Calculated properties

| crystal | space group | system | functional | remark | result |
|---|---|---|---|---|---|
| O-O bond scission in adsorbed O2 to give 2 O* on Rh(211) precovered by 16.9 O nm⁻² | - | slab cell with a surface area of 1.07 nm² | harmonic transition-state theory on r2SCAN+rVV10//rev-vdW-DF2 | the same calculation in rev-vdW-DF2 missed its lab check on clean surfaces' barriers; the layer has a lower arrangement that the search missed; the surface itself rearranges; the energy of spin polarization is rev-vdW-DF2's; may include a further rebuilding of the surface; the layer is metastable; any barrier to entering the layer is left out; the slab's lower magnetic state isn't used | log10 of the reaction probability per collision from the gas (300 °C, if the layer doesn't block it) 0.0 |
| amorphous Ga-Zn oxide (Ga:Zn = 1:2) | - | O atom (bonded to 1 Ga and 3 Zn; 3.92 Å from the defect) at an O vacancy holding one H (charge +1; as H on metal; the missing O was bonded to 2 Ga and 1 Zn; nearest metals Ga at 1.7 Å, Zn at 2.9 Å, Ga at 3.0 Å, Zn at 3.4 Å and Zn at 3.4 Å) | HSE06 on r2SCAN geometries | such values missed their lab check; a learned potential made the glass | quadrupole coupling C_Q of ¹⁷O -2.80 MHz |
| H_i in a-In-Ga-Zn-O (In:Ga:Zn = 1:4:1) | - | 174-atom model no. 3 | DFT (r2SCAN) | a learned potential made the glass; the activation energy is too high, to judge by measurements | long-range migration barrier from the deepest site (charge +1) 1.35 eV |
| Pb | Fm-3m | - | PBEsol + Boltzmann transport with electron-phonon scattering | - | phonon-limited resistivity at 295 K 11.0 μΩ cm; electron mean free path at 295 K, as ρλ over the phonon-limited resistivity 7.22 nm |
| beta-Si3N4 | - | interstitial oxygen atom (O_{i}), charge -1, spin 1/2, about Cs symmetry, nucleus: Si with 4 N at 1.74 Å, 3.06 Å from the atom with the most spin | hybrid DFT (HSE06) | this charge is never the stable one | net spin on the atom (in its Voronoi cell) -0.001 electrons; net p spin on the atom (in its PAW sphere) -0.001 electrons |
| the reaction MoOBr4* → MoBr4* + O* on Si-terminated Mo3Si(110) | - | - | harmonic transition-state theory on optB88-vdW//rev-vdW-DF2 | the same calculation in rev-vdW-DF2 missed its lab check on barriers | log10 of the forward rate constant in s⁻¹ (200 °C) 7.8; log10 of the forward rate constant in s⁻¹ (300 °C) 8.7; log10 of the forward rate constant in s⁻¹ (400 °C) 9.3; log10 of the backward rate constant in s⁻¹ (300 °C, per site at unit coverages) 6.5; log10 of the reaction probability per collision from the gas (300 °C) 0.0 |
| gas-phase abstraction reaction of H atoms with ReF6 to give ReF5 and HF | - | - | ωB97M-V//ωB97X-D3(BJ) | this method missed its lab check on activation energies; strong spin-orbit coupling is left out | activation enthalpy at 298 K (from separated reactants, triplet path) 25.9 kJ/mol |
| Lu-substituted AlN in the zinc blende structure, with a Lu cation site fraction of 25% | - | σ = 0, single SQS configuration, Al36Lu12N48 | r2SCAN+rVV10 | not checked against measurements | lattice constant a 4.546 Å |
| bare Ru(0001) | - | tetrakis(tert-butoxo)hafnium adsorbed on a full inhibitor layer of butanal (bound by butanal → C4H7O* + ½ H2; 3.8 per nm²), less one molecule per cell,, 1.57 nm² cell, gas at 10 Pa | transition-state theory on rev-vdW-DF2//r2SCAN+rVV10 | not checked against measurements; the inhibitors move aside, over an unknown barrier; with estimated vibrations | log10 of the equilibrium fractional coverage by the intact molecule, ignoring reactions (250 °C) -8.3 |
| SiClCH3/TiSi(210) (Si termination, lattice parameters b < c < a) | - | - | RPBE//rev-vdW-DF2 | the same calculation in rev-vdW-DF2 missed its lab check | formation energy (against CH4(g), SiH4(g), HCl(g) and H2(g)) -0.55 eV |
| zinc-blende Si0.5Ge0.5 | - | interstitial oxygen atom (O_{i}), ordered alloy host, Cs-symmetric defect with charge 0 | DFT (r2SCAN) | - | bond length O-Si (at the defect, 64-site cell, one k-point) 1.607 Å; net spin moment 0 μB |
| gaseous Mo(CO)4(PMe3)⁺ | - | cation of: tetracarbonyl(trimethylphosphine)molybdenum | ωB97M-V//ωB97X-D3(BJ) | - | ground-state spin multiplicity 2 |